Simulation summary

alpha-germanium selenide, germanium-site tantalum
functional: r²SCAN+rVV10
remark: the spin is unsure
local magnetic moment on the Ta atom in charge state 0, within its PAW sphere: 1.43 Bohr magnetons
local magnetic moment on the Ta atom in charge state -1, within its PAW sphere: 1.00 Bohr magnetons
local magnetic moment on the Ta atom in charge state -2, within its PAW sphere: 0.47 Bohr magnetons